First-principles data

hexagonal LaNiGe(10-11) surface (P-6m2), spin polarisation off by r2SCAN meta-GGA → E_surf 1.04 J m-2